Computed values

At the SevenNet-0 (machine-learned potential) level, the (11-20) surface of YScAu2Ga2 (P-3m1) (6.6 Å film) shows a surface energy of 1.0 J/m2.